Simulation summary

## K3Ca2PaTe6 (space group C2/m)
r²SCAN+rVV10 results
avg. Bader charge (K): 0.79 e
avg. Bader charge (Ca): 1.47 e
avg. Bader charge (Pa): 1.97 e
avg. Bader charge (Te): -1.22 e

## Gd$_{3}$ZnO (space group Pm$\bar{3}$m)
r2SCAN meta-GGA results
avg. Bader charge (Gd): 1.10 e
avg. Bader charge (Zn): -1.80 e
avg. Bader charge (O): -1.51 e

## Cu6AlO8Cl (space group R-3m)
r2SCAN meta-GGA results
avg. Bader charge (Cu): 1.22 e
avg. Bader charge (Al): 2.57 e
avg. Bader charge (Cl): -0.76 e
avg. Bader charge (O): -1.14 e

## SrAu$_{12}$ (space group I4/mmm)
r2SCAN meta-GGA results
avg. Bader charge (Sr): 1.53 e
avg. Bader charge (Au): -0.13 e

## K8CaPo6 (space group I-42m)
r²SCAN+rVV10 results
avg. Bader charge (K): 0.76 e
avg. Bader charge (Ca): 1.43 e
avg. Bader charge (Po): -1.26 e

## Hg3S2I2 (space group Imma)
r²SCAN+rVV10 results
avg. Bader charge (Hg): 0.56 e
avg. Bader charge (S): -0.41 e
avg. Bader charge (I): -0.44 e

## Ti2RhIr (space group Cmcm)
r2SCAN meta-GGA results
avg. Bader charge (Ti): 1.53 e
avg. Bader charge (Rh): -1.22 e
avg. Bader charge (Ir): -1.85 e

## La$_{3}$Au$_{4}$Ge$_{2}$ (space group C2/m)
r2SCAN meta-GGA results
avg. Bader charge (La): 1.68 e
avg. Bader charge (Au): -0.96 e
avg. Bader charge (Ge): -0.60 e

## Y$_{3}$BiO$_{7}$ (space group P$\bar{1}$)
r2SCAN meta-GGA results
avg. Bader charge (Y): 2.26 e
avg. Bader charge (Bi): 2.61 e
avg. Bader charge (O): -1.34 e

## C$_{17}$H$_{11}$N$_{3}$O$_{3}$ (space group P2$_{1}$)
r²SCAN+rVV10 results
avg. Bader charge (C): 0.25 e
avg. Bader charge (H): 0.14 e
avg. Bader charge (O): -1.18 e
avg. Bader charge (N): -0.76 e

## Gd2B4O9 (space group P-1)
r2SCAN meta-GGA results
avg. Bader charge (Gd): 2.25 e
avg. Bader charge (B): 2.43 e
avg. Bader charge (O): -1.58 e

## RbBiF$_{6}$ (space group R$\bar{3}$)
r2SCAN meta-GGA results
avg. Bader charge (Rb): 0.94 e
avg. Bader charge (Bi): 3.01 e
avg. Bader charge (F): -0.66 e

## Heusler Rh2MnSn (space group Fm-3m)
r2SCAN meta-GGA results
avg. Bader charge (Rh): -0.76 e
avg. Bader charge (Mn): 0.86 e
avg. Bader charge (Sn): 0.66 e

## Ti6MoGa (space group P-6m2)
r2SCAN meta-GGA results
avg. Bader charge (Ti): 0.67 e
avg. Bader charge (Mo): -2.50 e
avg. Bader charge (Ga): -1.54 e

## Fe$_{14}$CoGe (space group Cmmm)
r2SCAN meta-GGA results
avg. Bader charge (Fe): 0.05 e
avg. Bader charge (Co): -0.19 e
avg. Bader charge (Ge): -0.46 e

## Sc$_{2}$CuN (space group Cmcm)
r2SCAN meta-GGA results
avg. Bader charge (Sc): 1.62 e
avg. Bader charge (Cu): -1.28 e
avg. Bader charge (N): -1.95 e